{"compound": "hydroxylated α-Al2O3(0001), with 15.3 bridging OH per nm²", "system": "surface O atom (bonded to 2 Al, and to B of the adsorbate; accepting an H bond from O; 0.1 Å above the adsorbate-free surface's top heavy atom) beside the adsorbed product of the step O-H* + B2H6 → O-B2H5* + H2, coverage 0.73 per nm²", "method": "HSE06 ΔSCF on r2SCAN+rVV10 geometries", "remark": "its lab check passed, but had no case like this; the product may have lower forms", "O 1s binding energy (referenced to the vacuum level of the adsorbate-free surface, calibrated to one measured line) [eV]": 535.50, "O 1s BE shift from the substrate signal [eV]": 1.34}
{"compound": "RhSi growth on the Si-terminated (011) surface of MnP-type RhSi (lattice parameters b < a < c) by thermal ALD with RhCl3 first and Si2H6 second", "system": "doses: 10 Pa for 2 s then 100 Pa for 10 s, with 5 s purges", "method": "a mean-field microkinetic model on RPBE//rev-vdW-DF2 (worse than guessing on published processes)", "remark": "this model missed its lab check; growth from the precursor alone may be false; some by-products' volatility is assumed; saturation is unsure, as dense layers rebuild the surface; unlimited, CVD-like growth from an endless supply of gas, off the film's composition", "net per-cycle Rh growth at 200 °C [atoms/nm²]": 830, "net per-cycle Si growth at 200 °C [atoms/nm²]": 24, "net per-cycle Rh growth at 300 °C [atoms/nm²]": 10000, "net per-cycle Si growth at 300 °C [atoms/nm²]": 49, "net per-cycle Rh growth at 400 °C [atoms/nm²]": 28000, "net per-cycle Si growth at 400 °C [atoms/nm²]": 85}
{"compound": "an O vacancy near the interface of HfO2 on Si(001)", "system": "1.0 Å into the amorphous HfO2 from interface 2, the lower (001) face of Si against HfO2, at a site bonded to 1 Hf + 1 Si", "method": "DFT (r2SCAN)", "remark": "one site in one model; one charge is only metastable; the same calculation in HSE06 missed its lab check", "defect level (+1/0) above E_V of silicon [eV]": -0.16}
{"compound": "gas-phase dissociative ionization e⁻ + GeH2(OMe)2 → GeH2(OMe)⁺ + OCH3 + 2 e⁻", "method": "B2GP-PLYP-D3(BJ)//ωB97X-D3(BJ)", "remark": "not checked against measurements", "E_th (thermochemical, 0 K) [eV]": 11.13}
{"compound": "reaction AlH(EtCp)* → Al(EtCp)* + H* on Al/Co-terminated CoAl(110)", "method": "rev-vdW-DF2", "remark": "this method missed its lab check", "energy barrier for the surface reaction from the adsorbed initial state [eV]": 0.02}
{"compound": "gas-phase reaction Zr(OMe)4(OH2) → Zr(OMe)4 + H2O", "method": "CCSD(T)//PBE0-D3(BJ)", "remark": "not checked against measurements", "bond dissociation enthalpy, ΔH_298 [kJ mol⁻¹]": 40.4}
{"compound": "polar orthorhombic (Pca21) ZrO2 with Ge on 6.25% of the cation sites", "system": "(001) film at +1% biaxial strain, one quasi-random Zr30Ge2O64 cell", "method": "r2SCAN+rVV10", "theoretical density [g/cm³]": 5.906, "effective IR-active phonon frequency [cm-1]": 281}
{"compound": "amorphous Ta2O5 with 4.7 OH per nm²", "system": "3-hexyne adsorbed, 1.27 nm² cell", "method": "rev-vdW-DF2//r2SCAN+rVV10", "remark": "not checked against measurements; one patch of a glass that a learned potential made; the slab has a lower form", "non-dissociative adsorption energy (negative if bound) [eV]": -0.88}
{"compound": "H2PO4⁻-promoted Si–O bond hydrolysis of the SiO2 cluster model Si(OSiH3)2F-OSiH3 in water", "system": "associative pathway, 3 additional explicit waters, etchant concentration 1 mol/L", "method": "r2SCAN-D4/SMD//B3LYP-D4", "remark": "this method missed its lab check; in ωB97M-V/SMD it lies below a neighboring minimum, so is no barrier from that side", "free energy of the H-transfer transition state TS3 relative to the isolated reactants at 25 °C [kJ mol⁻¹]": 35.6}
{"compound": "cubic scandium sesquioxide", "system": "H atom occupying an O lattice site", "method": "G0W0 from r2SCAN + r2SCAN relaxation energies", "remark": "the host's gap may be too narrow; the carriers probably lie mostly on the host's atoms; not converged with the cell's size; not checked against measurements", "(+/0) charge transition level above the VBM [eV]": 5.59}
{"compound": "α-quartz silicon(IV) oxide", "system": "pair made of an As atom occupying a Si lattice site and a Ge atom occupying a Si lattice site, charge 0, spin 1/2, about C1 symmetry, nucleus: Si with 4 O at 1.61 to 1.62 Å, 3.18 Å from the atom with the most spin", "method": "PBEsol on HSE06 geometries", "remark": "this charge is never the stable one; the isotropic part lacks core polarization", "isotropic ²⁹Si hyperfine parameter A_iso [MHz]": -24.3, "anisotropic part b of the silicon-29 hyperfine interaction (where A∥ = a + 2b) [MHz]": -1.48}
{"compound": "diamond (carbon)", "system": "interstitial Mg atom", "method": "hybrid DFT (HSE06)", "remark": "the carriers may be the host's own; a lower state may be missing; a further charge may be stable; this method missed its lab check", "upper limit of the stable charge-state range [e]": 2, "lowest stable net charge [e]": 0.00}
{"compound": "aqueous Ge-H scission on germanium (Ge(GeH3)3-H cluster) with F⁻ as the etching species", "system": "direct mechanism with no adduct intermediate, 3 additional explicit waters, etchant concentration 1 mol/L", "method": "LC-ωPBE-D3(BJ)/SMD//B3LYP-D4", "remark": "this method missed its lab check", "relative Gibbs energy of the pre-reactive complex (25 °C, separated reactants as zero) [kJ mol⁻¹]": 33.5, "Gibbs free energy of activation for Ge–F bond formation, Ge–H bond cleavage and H transfer at 25 °C relative to the separated reactants [kJ mol⁻¹]": 183.6, "Gibbs energy ΔG of the post-reactive complex relative to the reactants at infinite separation (25 °C) [kJ mol⁻¹]": 78.5}
{"compound": "bare TiSi2 (C54) (001)", "system": "reaction Ru(cymene)(chd) → Ru(chd)* + cymene* (Ru(cymene)(chd) = (1,3-cyclohexadiene)(p-cymene)ruthenium), surface cell area 1.57 nm², p = 10 Pa", "method": "transition-state theory on rev-vdW-DF2//r2SCAN+rVV10", "remark": "this method missed its lab check on sticking probabilities; a by-product's leaving isn't counted; a higher saddle may lie on the way; a lower path may exist; its electronic state is in doubt; other bonds change too; the adsorbed molecule has a nearly broken bond; the product can fall back, so it assumes a further step that takes 1 s; the saddle covers only part of the step; the saddle may be that of another motion; the slab has a lower form; with estimated vibrations", "common logarithm of the net per-site reaction rate in s⁻¹ at 150 °C, competition from other reactions ignored": 3.8, "common logarithm of the net per-site reaction rate in s⁻¹ at 250 °C, competition from other reactions ignored": 3.9, "common logarithm of the net per-site reaction rate in s⁻¹ at 350 °C, competition from other reactions ignored": 3.4, "common logarithm of the net per-site reaction rate in s⁻¹ at 450 °C, competition from other reactions ignored": 3.0}
{"compound": "monoclinic hafnium(IV) oxide", "space_group": "P21/c, no. 14", "system": "Pd atom occupying a Hf lattice site, overall spin moment 1 μB when the defect charge is +1, 0 μB when it is 0", "method": "HISS", "remark": "such values missed their lab check", "emission bandwidth at 0 K for electron capture by a center of charge +1 [eV]": 0.49}
{"compound": "perovskite-phase NdScO3", "system": "single-domain Pnma phase at 0 K, lattice fixed at its stress-free parameters, a ≤ b ≤ c in pseudocubic notation", "method": "DFT (PBEsol)", "static ε_r (E ∥ a)": 25.4, "b-axis static k value": 25.1, "c-axis static κ": 25.1}
{"compound": "F-terminated bixbyite In2O3(111) (3.4 F nm⁻²)", "system": "reaction In* + F* + Si(CH3)3(OCH3)(g) → In(OCH3)* + SiF(CH3)3(g) at a top In atom (originally bonded to 3 O and 3 F), 1.78 nm² slab cell", "method": "RPBE//r2SCAN+rVV10", "remark": "not checked against measurements", "ΔE of ligand uptake [eV]": -0.36}
{"compound": "TiSi2O6 with an amorphous structure", "system": "reaction Ti-O + H2O → Ti-OH + H-O of one molecule with one Ti-O bond, at one typical 1.81 Å bond of the attacked TiO4 unit, leaving O attached to 1 Si and 1 Ti, its other bond at 155° to this one", "method": "transition-state theory on r2SCAN+rVV10", "remark": "not checked against measurements; a learned potential made the glass; other bonds change too; the search is unsure in glasses with a metal; the attacked bond doesn't fully break; no tunnelling or back reaction", "log10 of the reaction rate constant k in s⁻¹ at 400 °C, starting from the molecular precursor state beside the bond": 7.6, "log10 of the reaction rate per bond in s⁻¹ at 400 °C, in equilibrium with the gas at 1 bar": 3.1, "log10 of the reaction rate constant k in s⁻¹ at 900 °C, starting from the molecular precursor state beside the bond": 9.8, "log10 of the reaction rate per bond in s⁻¹ at 900 °C, in equilibrium with the gas at 1 bar": 4.0}
{"compound": "AlCl2/Ni(111)", "method": "RPBE//rev-vdW-DF2", "remark": "the same calculation in rev-vdW-DF2 missed its lab check; some starts fell apart, so it may be short-lived", "formation energy with Al(s), HCl(g) and H2(g) as reference states [eV]": -2.89}
{"compound": "bare Si(100), with buckled dimers (p(2×2))", "system": "C atom (bonded to H and 2 C, and to Si of the surface; one of 2 alike) of intact adsorbed pyrrole, coverage 0.85 per nm²", "method": "r2SCAN ΔSCF on r2SCAN+rVV10 geometries", "remark": "not checked against measurements", "core-level C 1s binding-energy shift (relative to C bonded to H and 2 C in gaseous pyrrole) [eV]": -0.79, "initial-state part of the C 1s shift (relative to C bonded to H and 2 C in gaseous pyrrole) [eV]": 1.85, "final-state (screening) part of the C 1s shift (relative to C bonded to H and 2 C in gaseous pyrrole) [eV]": -2.64}
{"compound": "an isolated pair of neutral Al and As atoms", "system": "lowest electronic state found, relative to the separate atoms", "method": "scalar-relativistic LDA", "remark": "not checked against measurements", "interatomic potential energy U(r) at r = 1.1 Å [eV]": 43.65, "interatomic potential energy U(r) at r = 1.2 Å [eV]": 28.77, "interatomic potential energy U(r) at r = 1.3 Å [eV]": 18.59, "interatomic potential energy U(r) at r = 1.4 Å [eV]": 11.44, "interatomic potential energy U(r) at r = 1.5 Å [eV]": 6.430, "interatomic potential energy U(r) at r = 1.6 Å [eV]": 2.967}
{"compound": "clean TiN(100)", "system": "C atom (bonded to 3 H and C; one of 2 alike) of intact adsorbed AlMe2(OiPr), adsorbed at an areal density of 0.86/nm²", "method": "r2SCAN+rVV10", "minimum C–H bond length [Å]": 1.09, "longest C–H bond length [Å]": 1.10, "C-C bond distance [Å]": 1.52, "vertical offset Δz from the highest non-H atom of the pre-adsorption surface [Å]": 3.2}
{"compound": "elemental rhodium", "space_group": "Fm-3m, no. 225", "system": "Rh interstitial, in an interstitial hole (non-split), lowest formation energy among the sites found", "method": "DFT (r2SCAN)", "remark": "not checked against measurements", "E_form [eV]": 6.05}
{"compound": "amorphous InGaZnO4 of low density (4.75 g/cm³)", "system": "O atom (bonded to 2 In and 1 Ga; 3.57 Å from the defect) at an O vacancy (charge 0; the missing O was bonded to 1 In, 1 Ga and 1 Zn; nearest metals In at 1.7 Å, Ga at 1.7 Å, Zn at 2.4 Å, Ga at 3.0 Å and Zn at 3.7 Å)", "method": "DFT (r2SCAN)", "remark": "such values missed their lab check; a learned potential made the glass", "electric quadrupole coupling constant C_Q of the O-17 nucleus [MHz]": 5.89, "electric field gradient asymmetry parameter": 0.20}
{"compound": "amorphous indium-gallium oxide (1:2 In:Ga)", "system": "In atom (neighbours O at 2.08, 2.14, 2.17, 2.17 and 2.23 Å; nearest metal Ga at 3.14 Å; 4.77 Å from the defect) at an O vacancy holding one H (charge 0; as H on metal; the missing O was bonded to 2 Ga; nearest metals Ga at 1.6 Å, Ga at 1.9 Å, Ga at 2.6 Å, In at 3.2 Å and Ga at 3.5 Å)", "method": "DFT (r2SCAN)", "remark": "a learned potential made the glass; it may ionize in a larger cell; this form is never the stable one in HSE06", "s-like net spin within the atom's PAW radius [electrons]": 0.003, "p component of the local spin magnetization in the PAW sphere [electrons]": 0.001, "d-projected spin population within the atomic PAW sphere [electrons]": 0.000}
{"compound": "Ni5P2", "space_group": "P63cm", "method": "RPBE//rev-vdW-DF2", "remark": "not checked against measurements; has imaginary modes", "formation energy per atom (from solid Ni and black phosphorus) [eV/atom]": -0.4}
{"compound": "aqueous cleavage of the Si-N bond of Si(NHSiH3)2(OH)-NHSiH3 (a cluster model of silicon nitride) by water (helped by NH4⁺)", "system": "microsolvated by 3 extra waters, 1 mol/L etchant, associative route, not the most favorable path found", "method": "ωB97M-V/SMD//B3LYP-D4", "remark": "this method missed its lab check; ωB97M-V's Si-N barriers are far below those from measured etch rates", "largest free energy barrier at 25 °C measured from the reactants or any preceding minimum [kJ mol⁻¹]": 93.2}
{"compound": "the gas-phase oxidative addition PtCl2(CO)2 + SiH4 → PtH(SiH3)Cl2(CO)2", "method": "ωB97X-D3(BJ)", "r(Si···H) in the product (cleaved bond) [Å]": 2.73, "MBO of the broken Si–H bond in the product": 0.06, "length of the newly formed Pt–Si bond in the product [Å]": 2.36, "Pt–Si Mayer bond order in the product (new bond)": 0.77, "length of the newly formed Pt–H bond in the product [Å]": 1.56, "Pt–H Mayer bond order in the product (new bond)": 0.78}
{"compound": "H2(ads) → 2 H(ads) on Ir(211)", "method": "harmonic transition-state theory on r2SCAN+rVV10//rev-vdW-DF2", "remark": "the same calculation in rev-vdW-DF2 missed its lab check on barriers; it probably has a faster way to split; the saddle is mainly another motion than the bond's breaking", "base-10 logarithm of the forward reaction rate constant in s⁻¹ at 200 °C": 11.0, "base-10 logarithm of the forward reaction rate constant in s⁻¹ at 300 °C": 11.0, "base-10 logarithm of the forward reaction rate constant in s⁻¹ at 400 °C": 11.0, "log10 of the reverse rate coefficient in s⁻¹ per surface site at 300 °C, for unit coverages of the reacting species": -1.4, "log10 of the probability of reaction per surface impingement from the gas at 300 °C": -0.6}
{"compound": "β-Si3N4", "space_group": "P63/m", "system": "Si on N's site, in its lowest form at each charge", "method": "DD-r2SCAN", "remark": "not checked against measurements", "relaxation volume of the defect with charge -1, electron chemical potential at the VBM [Å^3]": 12.0, "Ω_rel for q = -1 with E_F at the conduction-band minimum [Å^3]": 9.7, "∂E^f/∂ε_biax, (001) plane, tensile ε > 0, q = -1, E_F = VBM [meV/%]": -268, "strain derivative of the defect formation energy for uniaxial stress along [100] (tensile strain positive), charge state -1, E_F at the VBM, minimum over defect orientations [meV/%]": -234, "max ∂E_form/∂ε for [100] uniaxial stress, tension positive, maximum taken over orientations, charge state q = -1, ε_F = VBM [meV/%]": 118}
{"compound": "the reaction Ta(CH3O)2N* → Ta(CH3O)2* + N* on N-terminated ε-TaN(10-11)", "method": "optB88-vdW//rev-vdW-DF2", "remark": "this method puts whole depositions too far uphill", "reaction energy E_rxn, non-interacting separate adsorbates [eV]": 1.11}
{"compound": "a free-standing (01-12) film of 6 cation layers cut from α (corundum, R-3c) Ga2O3", "system": "indexed on a 5.0 × 5.0 × 13.4 Å cell, bare", "method": "one-shot HSE06 on r2SCAN+rVV10 orbitals and geometries", "remark": "not checked against measurements; the k-mesh can miss a band edge", "IP (average of both sides) [eV]": 7.75, "mean of the top- and bottom-surface EAs [eV]": 3.80, "calculated band gap E_g (counting any surface states) [eV]": 4.0}